Computed values

GeBiSe3 [R-3]
functional: HSE06+D3
remark: doubtful: two programs disagree under rev-vdW-DF2
c-axis lattice parameter: 20.94 Å

Cd2WMoN4 [P-6m2]
functional: PBEsol
volume: 11.2 Å^3/atom

C14H14I6Sn [Cc]
functional: PBEsol
hole eff. mass (directional harmonic avg.): 0.784 mₑ

Co3PO7 [R3m]
functional: r2SCAN
remark: not the ground state
spin polarisation in the vicinity of the Fermi level: -10.95 %
maximum local spin moment: 2.804 μB

MgCu4Sn-type MgYNi4
functional: PBEsol+SOC
electronic DOS in a window of about ±0.2 eV centered on the Fermi energy: 0.866 states/eV per atom

Sc4WMn5 [P4/mmm], magnetic ordering: ferromagnetic
functional: HSE06
remark: doubtful: it includes the strain energy of another functional's geometry
formation energy per atom: 0.51 eV atom⁻¹

C16H12N8Se2 [P-1], under an applied pressure of 4.5 GPa
functional: SOGGA
remark: doubtful
CBM effective mass: 3.59 mₑ

FePt2Ni [P4/mmm], +0.5% strain applied along the [100] axis
functional: PBEsol
magnetic moment: 1.17 μB per atom

MgLaYO4 [Aem2]
functional: SCAN
remark: doubtful
hole eff. mass (directional harmonic avg.): 1.834 mₑ

Ru2IrO6 [P-3m1], +0.8% biaxial strain parallel to (0001)
functional: PBEsol+DMFT
largest local d moment surviving at long times in the paramagnet: 0.119 μB
highest instantaneous on-site magnetic moment of the d electrons: 1.279 μB
mass enhancement m*/m: 1.088

SrCu2GeSe4 [I-42m]
functional: PBEsol
crystal density: 5.467 g/cm3
nearest-neighbor distance averaged over all atoms: 2.484 Å
lattice parameter along the a axis: 6.574 Å
c-axis lattice parameter: 8.477 Å
average Se-site bond length (3 nearest neighbors): 2.434 Å
experiment: SrCu2GeSe4 (orthorhombic, Ama2): density = 5.279 g/cm³ (single crystal, from X-ray cell)

tetragonal MoB
functional: HSE06
calculated E_gap: 0.00 eV
experiment: band gap = 0 eV (α, metallic, no gap)

NaLaZr2O6 [P4/mmm]
functional: r2SCAN
formation energy per atom: -3.48 eV atom⁻¹

Al2SiO5 [Pnnm], at 16 GPa
functional: HSE06
calculated E_gap: 7.22 eV
experiment: Al2SiO5 (andalusite, Pnnm) at ambient pressure: band gap = 9.2 eV (300 K, normal-incidence specular reflectance)

Zn3Hg5Se4Te4 [Cm], Cm configuration, 58% heteroatomic pairs
functional: Stillinger-Weber (force field)
volume: 28.7 Å^3/atom

IrCo12Ga3 [P4/mmm]
functional: SevenNet-0 (machine-learned potential)
single-crystal elastic constant C44: 93.27 GPa
νH: 0.359
polycrystalline longitudinal elastic wave velocity vl: 5.128 km s⁻¹
polycrystalline transverse sound velocity: 2.405 km s⁻¹
θD^el: 356.8 K

PbGeSi3 [Imm2]
functional: WC
remark: doubtful: it includes the strain energy of another functional's geometry
formation energy per atom: 0.23 eV atom⁻¹

AsTe2 [P-3m1]
functional: r2SCAN
volume: 28.0 Å^3/atom

Cu2InAlSe4 [Fmm2]
functional: AK13
calculated E_gap: 0.88 eV

FeNi2Te4 [C2/m], -0.5% biaxial strain in the (100) plane
functional: PBEsol
longest center-to-vertex distance in the Ni coordination polyhedron: 2.747 Å
(100) out-of-plane strain: 0.529 %

Pt2Ni3B2 [C2/m], under an applied pressure of 3 GPa
functional: r2SCAN+rVV10
electronic DOS in a window of about ±0.2 eV centered on the Fermi energy: 0.450 states/eV per atom

Ba4Sn3Ge9 [Cm], +0.8% strain applied along the [001] axis
functional: r2SCAN
longest center-to-vertex distance in the Ba coordination polyhedron: 4.332 Å
mean strain normal to the load axis: -0.216 %

C3IN [P21/m]
functional: rev-vdW-DF2
CBM effective mass: 0.78 mₑ

NaCuCdS2 [P3m1], at 3 GPa
functional: PET-MAD-S 1.6 (machine-learned potential)
volume: 18.8 Å^3/atom

InGaCl6 [C2]
functional: LDA
volume: 23.0 Å^3/atom

Al4N2AsSb [P3m1]
functional: PBEsol
crystal density: 4.366 g/cm3
nearest-neighbor distance averaged over all atoms: 2.167 Å
lattice parameter along the a axis: 3.165 Å
c-axis lattice parameter: 14.58 Å
avg. 1NN shell distance (Al site): 2.132 Å

Hf2Sn2C3O [R-3m], under an applied pressure of 15 GPa
functional: PBEsol
bulk elastic modulus: 246 GPa

CoAl2SO8 [Cmmm], +1.6% biaxial strain parallel to (001)
functional: HSE06
maximum local spin moment: 0.928 μB
half-trace of the in-plane stress tensor (compression negative): 6.731 GPa

C6H12N4O8Si [P-1]
functional: PBEsol
remark: doubtful: it includes the strain energy of another functional's geometry
formation energy per atom: -0.41 eV atom⁻¹

Sn2STe [R-3m]
functional: PET-OMat-S (machine-learned potential)
remark: doubtful: it includes the strain energy of another functional's geometry
relative total energy (Amm2 phase taken as zero): -47.91 meV atom⁻¹

TaVPt4Ni2 [C222]
functional: r2SCAN
volume: 14.1 Å^3/atom

wolframite-type InNbO4, +1% biaxial strain parallel to (001)
functional: PBEsol
hole eff. mass (directional harmonic avg.): 1.959 mₑ
E_strain: 1.786 meV atom⁻¹
half-trace of the in-plane stress tensor (compression negative): 2.649 GPa